[r2SCAN] VNi3Si2 [P-6m2]: volume = 11.5 Å³/atom
[PBEsol] tetragonal Zn2HgS2Te [I-4m2]: hole mass (harmonic mean over directions) = 0.140 m_e
[PBEsol] BaSrRhH5 [Imm2]: shear modulus (Hill average) = 22.72 GPa, Young's modulus (Hill average) = 57.46 GPa, Poisson's ratio (Hill average) = 0.264, longitudinal speed of sound in a polycrystal = 3.869 km/s, transverse speed of sound in a polycrystal = 2.189 km/s
[vdW-DF3-opt1] hexagonal Cs2AgAuS2 [P-6m2]: shear modulus (Hill average) = 16.11 GPa, Young's modulus (Hill average) = 42.59 GPa, elastic constant C11 = 76.06 GPa, elastic constant C12 = 51.78 GPa, elastic constant C13 = 18.02 GPa, elastic constant C33 = 51.93 GPa
[LDA] monoclinic C4Br6 [C2/m]: lowest optical phonon at the zone centre (negative if imaginary) = -29.29 cm⁻¹
[r2SCAN] tetragonal Sn2Cd2SeTe3 [I4/mmm]: lattice constant a = 6.110 Å, lattice constant c = 12.35 Å, density = 6.655 g/cm³, mean distance to the nearest neighbour = 3.015 Å
[r2SCAN] tetragonal In2ScAl2N5 [I-4m2]: volume = 13.2 Å³/atom
[r2SCAN+rVV10] trigonal HfPt4Se7Te3 [P3m1]: density = 8.948 g/cm³, mean distance to the nearest neighbour = 2.597 Å, lattice constant a = 3.825 Å, lattice constant c = 27.74 Å, mean distance from the Pt site to its 6 nearest neighbours = 2.583 Å
[PBEsol] monoclinic NaHSe (sodium hydroselenide) [Cc]: energy of formation = -0.57 eV/atom; vs measured: NaHSe (II, R-3m): formation enthalpy = -27.8 kcal/mol, or -0.402 eV/atom
[PET-OMat-S (machine-learned potential)] cubic BaSrInVO6 [F-43m]: longitudinal speed of sound in a polycrystal = 6.237 km/s, transverse speed of sound in a polycrystal = 3.371 km/s, elastic Debye temperature = 470.0 K
[r2SCAN+rVV10] triclinic C8H6BrN3O2 [P-1], -1.2% biaxial strain in the (001) plane (remark: doubtful): mean electron mass = 3.90 m_e
[TM] FeCo9Pt2 [P3m1], +1% biaxial strain in the (11-20) plane: net moment = 1.57 μB/atom